First-principles data

Q: What does RPBE give for fluorine incorporated interstitially at the coincidence phase boundary between (111)-oriented CoSi2 and (111)-oriented cubic (3C) SiC with each terminated by Si (1 solute per 1.10 nm², 9:13 surface unit cell match, twist angle 13.9°, SiC strain 1.5% and 1.5%) (remark: the same calculation in r2SCAN missed its lab check; an idealized interface, with no sites tried inside the SiC; includes a transfer of charge that parted faces wouldn't have)?
A: The Rice-Wang ΔW_sep per solute, solute retained on the cleaved SiC surface (< 0 embrittling) is -3.20 eV.

Q: What does r2SCAN give for Cu substituting for Si at the (211) twin boundary in C11b MoSi2 (areal solute density 1/0.85 nm⁻²) (remark: not checked against measurements)?
A: The Rice-Wang change in work of separation per solute atom, solute at its most stable site on either fracture surface (negative if embrittling) is 0.30 eV, the change in the Griffith work of interfacial separation due to the solute (most stable site on either fracture surface) is 0.06 J m⁻² and the solute segregation energy to the free surface of MoSi2, substitutional bulk reference, most favourable site on either fracture surface (negative favours segregation) is -0.75 eV.